Simulation summary

- a-HfF4, ligand transfer F* + AlCl(CH3)2 → CH3* + AlFCl(CH3), which hands CH3 to a top Hf atom (originally bonded to 6 F), 1.39 nm^2 surface supercell: r2SCAN+rVV10 (remark: one site of one small amorphous model) r(C–Hf) for the newly formed bond, product 2.17 Å